hybrid DFT (HSE06) run on oxygen vacancy near the GeO2/Ge(001) interface, layer: amorphous GeO2, distance from interface 1: 4.8 Å, bonded atoms: 2 Ge (remark: one site in one model; one charge is only metastable; this method missed its lab check) finished: defect level (0/-1) above EV of a-GeO2 = 4.70 eV, Ec − E(0/-1), amorphous GeO2 = 0.48 eV